Q: What does r2SCAN+U give for tetragonal FeVSbO₆ [#102] (remark: the magnetic order is undecided)?
A: The maximum local magnetic moment is 4.01 μB, the magnetic polarization J is 0.00 T and the lowest energy among non-FM spin configurations, referenced to FM is -27 meV per magnetic atom.

Task: estimate the r2SCAN, against HSE06's band edges result for Au at an interstitial site in vysotskite (palladium sulfide).
Answer: ionization energy of the deepest defect level, measured from the nearer band edge 0.27 eV

Task: estimate the r2SCAN meta-GGA result for orthorhombic Ca₂PN₃ [#64].
Answer: magnetic moment 0.0 μB/atom

Q: What does r2SCAN meta-GGA give for Tl2Te3 [C2/c] (remark: no self-trapped carrier was found)?
A: The stabilisation energy of the self-trapped hole relative to the delocalised hole is 0.00 eV.